Simulation summary

With LDA, we obtain for LaOs₂Ge₂ in No. 139 (on the lattice of PuOs2Ge2) a calculated band gap of 0.00 eV.
Calculations on V₂Ir₃Zn in No. 123 (at 4.5 GPa) with rSCAN yield a calculated band gap of 0.00 eV.